Compound, Symmetry, Case, Functional, Remark, Formation energy E_f [eV]
monoclinic As2 Se3 Si1 Y6, "C2/m, No. 12", "neutral Se-site vacancy (site 2 of 2), 36-atom cell, μ_i = μ_i(pure element)", r2SCAN, -, 4.75
rhombohedral Fe3 Ni1, "R-3m, No. 166", "neutral Ni-site vacancy, 32-atom simulation cell, Ni-rich chemical potentials", rVV10, doubtful: it includes the strain energy of another functional's geometry, 1.70
SnGe3O8, P2/m, "neutral O vacancy (site 3 of 4), 48-atom cell, from the pure elements", PBEsol, -, 4.67
SnSiGe2, Pm, "neutral Ge-on-Sn antisite (next to 3 Ge and 1 Sn), 32-atom cell, from the pure elements", r2SCAN+rVV10, -, -0.11